Simulation summary

Formula & System & Functional & Remark & Minimum segregation energy over all sites, relative to a substitutional site in bulk NiAl (negative if bound) [eV] \\
\hline
substitutional Ti on the Al site at the Σ3 (111)[1-10] symmetric tilt grain boundary of CsCl-type NiAl & one impurity atom per 0.57 nm² & r2SCAN & not checked against measurements & -0.36 \\